Simulation summary

According to HISS, the (110) surface of Mo3Cr4 [I4/mmm] (6.3 Å film) (remark: doubtful: it includes the strain energy of another functional's geometry) has a surface energy of 3.63 J/m². At the r2SCAN+SOC level, the (110) surface of Sn2InAg [P4/mmm] (9.3 Å thick film) shows a surface energy of 0.35 J/m². According to DFT (PBEsol), the (100) surface of ordered Ba0.5Ca0.5 [P4/nmm] (14.0 Å thick film) has a surface energy of 0.44 J/m². According to hybrid DFT (HSE06), the (110) surface of ZnBeTe2 [I-42d] (4.1 Å thick film) has a surface energy of 0.27 J/m². According to DFT (r2SCAN), the (010) surface of Sr2InNbO6 [P21/c] (8.6 Å film) has a surface energy of 1.27 J/m². According to AM05, the (010) surface of MoW2Ta3 [Cmmm] (20.3 Å thick film) (remark: doubtful: it includes the strain energy of another functional's geometry) has a surface energy of 3.25 J/m². At the DFT (PBEsol) level, the (100) surface of Pt6Rh2Ru [C2/m] (8.2 Å thick film) shows a surface energy of 2.48 J/m². At the DFT-LDA level, the (110) surface of Heusler Rh2CuSn [Fm-3m] (8.7 Å film) (remark: doubtful: it includes the strain energy of another functional's geometry) shows a surface energy of 1.98 J/m². At the DFT (PBEsol) level, the (001) surface of MoNb10 [C2/m] (6.2 Å thick film) shows a surface energy of 2.70 J/m². At the PET-OMat-S (machine-learned potential) level, the (100) surface of Co2CaSi2N [I4/mmm] (7.4 Å thick film) shows a surface energy of 1.78 J/m². At the MACE-MPA-0 (machine-learned potential) level, the (100) surface of ordered Ga0.8Al0.2As [I-4] (18.0 Å thick film) shows a surface energy of 0.84 J/m². At the HSE03 level, the (001) surface of Pt3Rh2 [I4/mmm] (9.7 Å thick film) (remark: doubtful: it includes the strain energy of another functional's geometry) shows a surface energy of 1.89 J/m².